First-principles data

We ran finite-field PBEsol on those unreacted Si-H bonds that were held in place (7 per cell) around the step Si-H* + Si(nPr)(OMe)3 → Si-Si(nPr)(OMe)2* + MeOH on Si(100)-(2×1) with the dangling bond of each dimer atom saturated by H (lateral cell size 1.2 nm²) (remark: not checked against measurements; the product may have lower forms; each bond is taken as a local mode) and found that its post-reaction IR intensity summed over their stretching modes, with the field perpendicular to the surface is 77 km/mol.